First-principles data

When the Mn-H pair (Mn on Ru's site and interstitial H) in Ru (P63/mmc) (96-site supercell, 3.55 Å apart, sharing 2 host neighbours, H beside 6 Ru) is calculated with r²SCAN (remark: not checked against measurements; the functionals find different magnetic states; this functional magnetizes the host in some of these cells, perhaps spuriously), the binding energy E_b (positive values indicate an attractive interaction) is 0.008 eV. When single N atom + free-standing monolayer h-BN with a 6-atom, one-ring pore and 6 rim atoms each terminated by one H is calculated with HSE06-D3(BJ) on r2SCAN+rVV10 geometries (remark: barely checked against measurements; a lower state that displaces an atom of the sheet isn't counted), the E(host) + E(free atom) − E(host + atom) at the lowest-energy site is 0.73 eV, the deepest-site energy with respect to half a N2 molecule is 4.14 eV and the energy relative to an adatom on the pristine sheet, at its deepest site is -0.53 eV. We ran RPBE on rescaled r2SCAN geometries on Ru on one Mo site paired with F displaced from the center of a second, vacant Mo site in Mo (Im-3m, #229) (108-site cell, d_pair = 2.66 Å, site-to-site distance 2.73 Å, 1 host neighbor in common, CN(F–Mo) = 4) (remark: the same calculation in r2SCAN missed its lab check on indium's pairs in Cu and Ag; may include binding to the vacancy beside F) and found that its binding energy E_b (positive values indicate an attractive interaction) is 0.337 eV. We ran HSE06+rVV10 on r2SCAN+rVV10 geometries on isolated Sc atom on substrate-free 1H-WSe2 single layer with two side-by-side through-thickness Se divacancies (remark: the same calculation in r2SCAN+rVV10 missed its lab check) and found that its depth of the deepest binding site below the free-atom energy (positive if bound) is 5.19 eV, its E_TS − E_free atom for penetration through the sheet is -4.20 eV, its energy at the most stable site relative to an adatom on the pristine sheet is -4.01 eV and its saddle-point energy for permeation through the sheet, relative to an adatom on the pristine sheet is -3.02 eV. When a lone S atom on free-standing monolayer h-BN with a four-atom defect hole consisting of one B site and its three neighbouring sites is calculated with rev-vdW-DF2 on r2SCAN+rVV10 geometries (remark: barely checked against measurements), the E(host) + E(free atom) − E(host + atom) at the lowest-energy site is 5.34 eV and the energy relative to an adatom on the pristine sheet, at its deepest site is -4.36 eV. We ran RPBE on r2SCAN+rVV10 geometries on one Ta atom on free-standing pristine monolayer 1H-WSe2, at 6% biaxial tension (remark: the same calculation in r2SCAN+rVV10 missed its lab check) and found that its depth of the deepest binding site below the free-atom energy (positive if bound) is 5.69 eV and its E_TS − E_free atom for penetration through the sheet is -1.39 eV. When the substitutional Mn-Mn pair on Al sites in RuAl (Pm-3m, #221) (isostructural with CsCl, 108 atomic sites per supercell) is calculated with PBEsol on rescaled r2SCAN geometries (remark: not checked against measurements; the lone Mn would take another site where the host is poor in Ru), the binding energy E_b in the most energetically favorable arrangement identified (positive values indicate attraction) is 0.006 eV. When h-BN monolayer (free-standing) with a four-atom hole from one N and its three neighbours, 6 rim atoms swapped for O, plus one P atom is calculated with r2SCAN+rVV10 (remark: barely checked against measurements), the E(host) + E(free atom) − E(host + atom) at the lowest-energy site is 0.17 eV and the energy relative to an adatom on the pristine sheet, at its deepest site is -0.04 eV. We ran r²SCAN on the substitutional Mn-Mn pair on Rh sites in Rh (Fm-3m, #225) (spin-up/spin-down pair at r = 4.65 Å, sites 4.66 Å apart in the undistorted lattice, 2 matrix atoms neighbouring both, periodic cell of 108 sites) (remark: this method missed its lab check on indium's pairs in Cu and Ag; this functional magnetizes the host in some of these cells, perhaps spuriously) and found that its binding energy E_b (positive values indicate an attractive interaction) is -0.002 eV. When one Nb atom on free-standing monolayer 1H-WS2 with a vacancy of one W and all its six S neighbours is calculated with RPBE on r2SCAN+rVV10 geometries (remark: the same calculation in r2SCAN+rVV10 missed its lab check; includes a lasting relaxation of the sheet; the empty opening is metastable), the depth of the deepest binding site below the free-atom energy (positive if bound) is 8.45 eV, the E_TS − E_free atom for penetration through the sheet is -8.09 eV, the energy at the most stable site relative to an adatom on the pristine sheet is -6.85 eV and the saddle-point energy for permeation through the sheet, relative to an adatom on the pristine sheet is -6.49 eV. We ran rev-vdW-DF2 on r2SCAN+rVV10 geometries on one Re atom on free-standing pristine monolayer 1T-SnS2 (remark: the same calculation in r2SCAN+rVV10 missed its lab check; a lower state that displaces an atom of the sheet isn't counted) and found that its depth of the deepest binding site below the free-atom energy (positive if bound) is 6.08 eV. When interstitial C paired with Si substituting for Cu in CuAl2 (I4/mcm, #140) (θ structure, 96-site cell, d = 3.83 Å, 1 host atom neighbouring both, C with 4 Al neighbours) is calculated with PBEsol on rescaled r2SCAN geometries (remark: not checked against measurements; the lone Si has another site of nearly the same energy; may not be converged with the k-mesh), the binding energy E_b (positive values indicate an attractive interaction) is -0.037 eV. We ran HSE06+rVV10 on r2SCAN+rVV10 geometries on isolated Sr atom on substrate-free 1T-PtSe2 single layer with a cross-layer Se vacancy pair on nearest-neighbour top and bottom sites (remark: the same calculation in r2SCAN+rVV10 missed its lab check) and found that its depth of the deepest binding site below the free-atom energy (positive if bound) is 4.92 eV, its E_TS − E_free atom for penetration through the sheet is -3.39 eV, its energy at the most stable site relative to an adatom on the pristine sheet is -2.25 eV and its saddle-point energy for permeation through the sheet, relative to an adatom on the pristine sheet is -0.72 eV. We ran rev-vdW-DF2 on r2SCAN+rVV10 geometries on one B atom on free-standing monolayer h-BN with a 21.8° tilt boundary of pentagons and heptagons, with B-B bonds (relaxed defect has inequivalent sides, one taken as the top) (remark: barely checked against measurements) and found that its E(host) + E(free atom) − E(host + atom) at the lowest-energy site is 2.80 eV and its energy relative to an adatom on the pristine sheet, at its deepest site is -2.14 eV. When one Sr atom on free-standing monolayer GaSe with one Se vacancy in the upper face is calculated with HSE06+rVV10 on r2SCAN+rVV10 geometries (remark: the same calculation in r2SCAN+rVV10 missed its lab check), the depth of the deepest binding site below the free-atom energy (positive if bound) is 2.95 eV, the E_TS − E_free atom for penetration through the sheet is -1.42 eV, the energy at the most stable site relative to an adatom on the pristine sheet is -1.40 eV and the saddle-point energy for permeation through the sheet, relative to an adatom on the pristine sheet is 0.13 eV. We ran RPBE on r2SCAN+rVV10 geometries on isolated Hf atom on substrate-free 1H-MoSe2 single layer with two side-by-side through-thickness Se divacancies (remark: the same calculation in r2SCAN+rVV10 missed its lab check; at its deepest site the atom has taken the place of one Mo, which it pushed off) and found that its depth of the deepest binding site below the free-atom energy (positive if bound) is 5.98 eV and its energy at the most stable site relative to an adatom on the pristine sheet is -4.50 eV. We ran HSE06-D3(BJ) on r2SCAN+rVV10 geometries on a lone Br atom on free-standing monolayer h-BN with one B vacancy whose 3 bordering atoms are exchanged for O (remark: barely checked against measurements) and found that its E(host) + E(free atom) − E(host + atom) at the lowest-energy site is 0.42 eV, its deepest-site energy with respect to half a Br2 molecule is 0.73 eV and its energy relative to an adatom on the pristine sheet, at its deepest site is 0.00 eV. We ran r2SCAN+rVV10 on single Pb atom on free-standing monolayer 1H-WSe2 with a V_WSe6 vacancy complex (one W and its six Se neighbours missing) (remark: this method missed its lab check; the empty opening is metastable) and found that its depth of the deepest binding site below the free-atom energy (positive if bound) is 6.35 eV, its relative energy of the deepest site (zero: Pb atom in its bulk) is -3.25 eV and its energy at the most stable site relative to an adatom on the pristine sheet is -5.43 eV. We ran rev-vdW-DF2 on r2SCAN+rVV10 geometries on one Se atom on free-standing graphene with a single C vacancy whose 3 rim atoms are replaced by N (remark: barely checked against measurements) and found that its E(host) + E(free atom) − E(host + atom) at the lowest-energy site is 1.94 eV. When lone strontium atom on a free-standing one-layer 1H-WS2 membrane with a top-side S vacancy dimer is calculated with RPBE on r2SCAN+rVV10 geometries (remark: the same calculation in r2SCAN+rVV10 missed its lab check), the depth of the deepest binding site below the free-atom energy (positive if bound) is 2.94 eV, the E_TS − E_free atom for penetration through the sheet is 6.66 eV, the energy at the most stable site relative to an adatom on the pristine sheet is -2.70 eV and the saddle-point energy for permeation through the sheet, relative to an adatom on the pristine sheet is 6.89 eV. When single V atom on freestanding h-BN monolayer with a 21.8° tilt grain boundary of pentagon-heptagon (5-7) pairs containing N-N bonds is calculated with HSE06+rVV10 on r2SCAN+rVV10 geometries (remark: the same calculation in r2SCAN+rVV10 missed its lab check), the depth of the deepest binding site below the free-atom energy (positive if bound) is 2.34 eV, the E_TS − E_free atom for penetration through the sheet is 0.38 eV, the energy at the most stable site relative to an adatom on the pristine sheet is -1.79 eV and the saddle-point energy for permeation through the sheet, relative to an adatom on the pristine sheet is 0.93 eV. When the Al-Al pair (Al on Si's site) in NiSi (Pnma) (MnP type structure, 96-site supercell, 3.85 Å apart, on lattice sites 3.80 Å apart, sharing 2 host neighbours) is calculated with r²SCAN (remark: not checked against measurements), the binding energy E_b (positive values indicate an attractive interaction) is -0.042 eV. We ran HSE06+rVV10 on r2SCAN+rVV10 geometries on one Cs atom on free-standing graphene with a divacancy whose 4 rim atoms are replaced by N and O in turn (remark: the same calculation in r2SCAN+rVV10 missed its lab check) and found that its depth of the deepest binding site below the free-atom energy (positive if bound) is 2.68 eV, its E_TS − E_free atom for penetration through the sheet is 3.90 eV, its energy at the most stable site relative to an adatom on the pristine sheet is -1.03 eV and its saddle-point energy for permeation through the sheet, relative to an adatom on the pristine sheet is 5.55 eV. We ran RPBE on r2SCAN+rVV10 geometries on one Cs atom on a free-standing InSe monolayer missing one Se atom from its upper face (remark: the same calculation in r2SCAN+rVV10 missed its lab check) and found that its depth of the deepest binding site below the free-atom energy (positive if bound) is 2.02 eV and its energy at the most stable site relative to an adatom on the pristine sheet is -0.60 eV.